DFT results

Formula; System; Theory; Remark; Zn 2p binding energy relative to the average for zinc in the defect-free film [eV]
amorphous 5:1:3 indium-gallium-zinc oxide; "Zn atom (neighbours O at 1.93, 1.94 and 2.02 Å; H at 1.65 Å; nearest metal Zn at 2.99 Å; 1.65 Å from the defect) at an O vacancy holding one H (charge -1; as H on metal; the missing O was bonded to 1 Ga and 2 Zn; nearest metals Zn at 2.0 Å, Zn at 2.0 Å, Ga at 2.1 Å, In at 2.6 Å and Ga at 3.3 Å)"; HSE06 ΔSCF on r2SCAN geometries; "not checked against measurements; a learned potential made the glass; metals trap two of the electrons, and in HSE06 such forms are almost never as stable as charge +1; without the cell's charged background, about 0.2 eV higher per unit of positive charge"; 0.18
amorphous oxide of In and Zn in the atomic ratio 1:3; "Zn atom (with a share of the trapped electrons; neighbours O at 1.85, 1.89 and 2.04 Å; nearest metal Zn at 2.61 Å; 1.92 Å from the defect) at an O vacancy (charge 0; the missing O was bonded to 1 In and 3 Zn; nearest metals Zn at 1.7 Å, In at 1.9 Å, Zn at 1.9 Å, Zn at 2.2 Å and Zn at 3.0 Å)"; LAK ΔSCF on r2SCAN geometries; "not checked against measurements; a learned potential made the glass; it may ionize in a larger cell"; -0.27